First-principles data

Calculations on a defect pair of zirconium on the gallium site and silicon on the gallium site in β-gallium sesquioxide with HSE06 yield a binding energy (positive if they attract) (Si_Ga(+1) + Zr_Ga(+1) → Si_Ga–Zr_Ga(+2)) of -0.22 eV. With r2SCAN+rVV10 with HSE06 band edges, we obtain for the cadmium self-interstitial in Cd2 Hg1 S3 (Cmc21) (at the allowed chemical potentials that minimize its formation energy) (remark: further charges may be stable) a formation energy with Fermi level at valence band top (charge +2) of -0.59 eV and a formation energy with Fermi level at valence band top (charge 0) of 2.02 eV. With HSE06, we obtain for fluorine on the tellurium site in Cu2 Ga2 S3 Te1 (C2) a transition level above valence band (+1/-1) of 1.19 eV and a transition level below conduction band (+1/-1) of 0.58 eV. With r2SCAN+rVV10, we obtain for a statistically disordered mixed crystal of Sn(S1−xOx)2 (x = 0.064) (P-3m1) a mixing energy of 16.1 meV/atom, an interaction parameter of 0.404 eV per shared site, a density of 4.40 g/cm³ and a volume above Vegard's law of 1.8 %.